First-principles data

* a shorted capacitor of polar (Pca21) HfO2 (001) between Mo(110) electrodes, 8 cation planes thick, bcc Mo strained to fit the film, abrupt single-domain model, polarization counted from cubic fluorite, with 1/2 H added for each outermost cation at its top interface, polarized away from the top interface, planes counted from the interface that the polarization points away from: r2SCAN+rVV10 (remark: not checked against measurements) layer-projected DOS at the Fermi energy, cation layer 1 0.069 per eV per cation, layer-projected DOS at the Fermi energy, cation layer 2 0.0039 per eV per cation, layer-projected DOS at the Fermi energy, cation layer 3 0.00028 per eV per cation, layer-projected DOS at the Fermi energy, cation layer 4 2.1e-05 per eV per cation, layer-projected DOS at the Fermi energy, cation layer 5 4.5e-05 per eV per cation, layer-projected DOS at the Fermi energy, cation layer 6 0.00059 per eV per cation
* gaseous GaMe2(NEtMe), name: (ethylmethylamido)dimethylgallium: G0W0@ωB97X-D3(BJ)//ωB97X-D3(BJ) (remark: not checked against measurements) ionization energy of occupied level 2, counted from the highest, degenerate levels grouped 9.9 eV, ionization energy of occupied level 3, counted from the highest, degenerate levels grouped 10.6 eV, ionization energy of occupied level 4, counted from the highest, degenerate levels grouped 12.2 eV, ionization energy of occupied level 5, counted from the highest, degenerate levels grouped 12.9 eV, ionization energy of occupied level 6, counted from the highest, degenerate levels grouped 13.6 eV, ionization energy of occupied level 7, counted from the highest, degenerate levels grouped 13.9 eV
* gas-phase formation of TaF2I3 and HF from TaF3I2 and HI by protonolysis: transition-state theory with Eckart tunneling on ωB97M-V//ωB97X-D3(BJ) (remark: this method missed its lab check on rates) log10 of the reaction efficiency k/k_coll at 100 °C in the high-pressure limit -10.9, log10 of the reaction efficiency k/k_coll at 200 °C in the high-pressure limit -9.6, log10 of the reaction efficiency k/k_coll at 300 °C in the high-pressure limit -8.7, log10 of the reaction efficiency k/k_coll at 400 °C in the high-pressure limit -8.0
* first transition state in the aqueous cleavage of the Si-N bond of Si(OSiH3)2(NH2)-NHSiH3 (a cluster model of silicon oxynitride) by H3PO4 with H3O⁺, 3 further explicit waters, etchant at 1 mol/L, its parts already together, associative path; at this point: Si-O forms: ωB97M-V/SMD//B3LYP-D4 Wiberg bond index (WBI) for the Si-N bond to the departing group 0.81, partial charge on the central Si from IAO population analysis 1.83 e, intrinsic atomic orbital (IAO) charge of the departing nitrogen -1.16 e, Si-O Wiberg bond order (forming bond) 0.21